Simulation summary

- molybdenum diarsenide (MoAs2) (space group #12), (110) surface plane, 12.1 Å slab: r2SCAN meta-GGA average nearest-neighbor distance ⟨d_NN⟩ 2.533 Å, film thickness measured between the outermost atomic centers 11.40 Å, closest atom–atom distance 2.434 Å
- 4H-silver(I) iodide, nanosheet, number of layers: 2: HSE06+D3 average nearest-neighbor distance ⟨d_NN⟩ 2.870 Å, thickness between the outermost atoms 11.48 Å, average spacing between neighboring layers 7.413 Å
- HfPd4Al3 (space group #166), (11-20) surface plane, 8.8 Å slab: r2SCAN meta-GGA average nearest-neighbor distance ⟨d_NN⟩ 2.619 Å, film thickness measured between the outermost atomic centers 6.816 Å, closest atom–atom distance 2.559 Å
- Bi2Se2Te (space group #71), (010) surface plane, 8.7 Å slab: HSE06 hybrid DFT average nearest-neighbor distance ⟨d_NN⟩ 2.896 Å, film thickness measured between the outermost atomic centers 6.386 Å, closest atom–atom distance 2.790 Å
- K2HgGeSe4 (space group I-42m), (100) surface, 7.9 Å film: HSE06 hybrid DFT average nearest-neighbor distance ⟨d_NN⟩ 2.625 Å, film thickness measured between the outermost atomic centers 6.924 Å, closest atom–atom distance 2.357 Å
- Au2Cu2SnBi (space group #107), (100) surface plane, 4.2 Å slab: r2SCAN meta-GGA average nearest-neighbor distance ⟨d_NN⟩ 2.556 Å, film thickness measured between the outermost atomic centers 5.483 Å, closest atom–atom distance 2.459 Å
- VPt2SSe5 (space group Cm), sheet, 1 layer: r²SCAN+D3(BJ) average nearest-neighbor distance ⟨d_NN⟩ 2.430 Å, thickness between the outermost atoms 3.130 Å, unit-cell parameter a 3.597 Å, length of lattice vector b 18.18 Å
- Hf4C3 (space group #166), (10-11) surface plane, 14.1 Å slab: r2SCAN meta-GGA average nearest-neighbor distance ⟨d_NN⟩ 2.209 Å, film thickness measured between the outermost atomic centers 13.30 Å, closest atom–atom distance 2.026 Å
- HgZn3STe3 (space group Amm2), (010) surface, 8.5 Å film: HSE06 hybrid DFT average nearest-neighbor distance ⟨d_NN⟩ 2.515 Å, film thickness measured between the outermost atomic centers 8.955 Å, closest atom–atom distance 2.325 Å
- YZr4Ru5 (space group #123), (101) surface plane, 9.6 Å slab: r2SCAN meta-GGA average nearest-neighbor distance ⟨d_NN⟩ 2.654 Å, film thickness measured between the outermost atomic centers 8.642 Å, closest atom–atom distance 2.522 Å
- tellurium dioxide (TeO2) (space group #43), (010) surface plane, 10.6 Å slab: HSE06 hybrid DFT average nearest-neighbor distance ⟨d_NN⟩ 1.852 Å, film thickness measured between the outermost atomic centers 8.139 Å, closest atom–atom distance 1.791 Å
- Ti2Sn3SSe9 (space group #8), nanosheet, number of layers: 2: rVV10 average nearest-neighbor distance ⟨d_NN⟩ 2.618 Å, thickness between the outermost atoms 9.675 Å, average spacing between neighboring layers 6.128 Å
- V9Mo (space group #12), (110) surface plane, 8.0 Å slab: r2SCAN meta-GGA average nearest-neighbor distance ⟨d_NN⟩ 2.452 Å, film thickness measured between the outermost atomic centers 6.830 Å, closest atom–atom distance 2.353 Å
- RbCaBrI2 (space group #11), (010) surface plane, 6.9 Å slab: HSE06 hybrid DFT average nearest-neighbor distance ⟨d_NN⟩ 3.008 Å, film thickness measured between the outermost atomic centers 7.788 Å, closest atom–atom distance 2.679 Å
- CaLa, (110) film, about 10 Å thick ({100} on the underlying cubic axes), with Li for the outermost Ca: DFT (PBEsol) average nearest-neighbor distance ⟨d_NN⟩ 3.486 Å, thickness between the outermost atoms 7.376 Å, substituent–host nearest-neighbor distance in the film 3.502 Å
- Ti3B4 (space group #71), (100) surface plane, 4.5 Å slab: r2SCAN meta-GGA average nearest-neighbor distance ⟨d_NN⟩ 1.979 Å, film thickness measured between the outermost atomic centers 3.110 Å, closest atom–atom distance 1.709 Å
- CaGaAl2, slab cut parallel to the (001) plane, approximately 11 Å thick, indexed in the ordered unit cell, with Mg on the outermost Al sites: DFT (PBEsol) average nearest-neighbor distance ⟨d_NN⟩ 2.685 Å, thickness between the outermost atoms 10.37 Å, substituent–host nearest-neighbor distance in the film 2.659 Å
- ScTiNi2 (space group #123), (110) surface plane, 4.3 Å slab: r2SCAN meta-GGA average nearest-neighbor distance ⟨d_NN⟩ 2.386 Å, film thickness measured between the outermost atomic centers 2.356 Å, closest atom–atom distance 2.310 Å
- Al4PAs2Sb (space group #121), (100) surface plane, 5.7 Å slab: HSE06 hybrid DFT average nearest-neighbor distance ⟨d_NN⟩ 2.490 Å, film thickness measured between the outermost atomic centers 3.876 Å, closest atom–atom distance 2.425 Å
- Zr6FeCo5 (space group #65), (010) surface plane, 20.0 Å slab: r2SCAN meta-GGA average nearest-neighbor distance ⟨d_NN⟩ 2.720 Å, film thickness measured between the outermost atomic centers 18.19 Å, closest atom–atom distance 2.570 Å
- full-Heusler HfNi2Sn, (110) surface plane, 11.0 Å slab: r2SCAN meta-GGA average nearest-neighbor distance ⟨d_NN⟩ 2.633 Å, film thickness measured between the outermost atomic centers 9.084 Å, closest atom–atom distance 2.579 Å
- strontium mononitride (SrN) (space group #12), (010) surface plane, 9.3 Å slab: r2SCAN meta-GGA average nearest-neighbor distance ⟨d_NN⟩ 2.146 Å, film thickness measured between the outermost atomic centers 7.535 Å, closest atom–atom distance 1.150 Å
- CaPdPtGe2 (space group #129), (100) surface plane, 6.5 Å slab: r2SCAN meta-GGA average nearest-neighbor distance ⟨d_NN⟩ 2.586 Å, film thickness measured between the outermost atomic centers 4.744 Å, closest atom–atom distance 2.407 Å
- Ni8Sb (space group #139), (100) surface plane, 11.3 Å slab: DFT (PBEsol) average nearest-neighbor distance ⟨d_NN⟩ 2.397 Å, film thickness measured between the outermost atomic centers 9.817 Å, closest atom–atom distance 2.311 Å